Calculated properties

Within PBEsol on HSE06 geometries, a Si dangling bond (backed by two Si and one O) (charge 0; spin moment 1 μB; 0.6 Å into the Si from the Si/SiO2 interface at the channel's upper face; nearest its centre are Si at 0.0 Å, O at 1.7 Å and Si at 2.3 Å) in a stack of HfO2/SiO2 (IL)/Si(001) (remark: atoms' shifts narrowly missed their lab check; one small model of the interface) is found to have a defect-induced Si 2p BE shift in the initial-state approximation (one atom, 4.0 Å from the defect center) of 0.01 eV.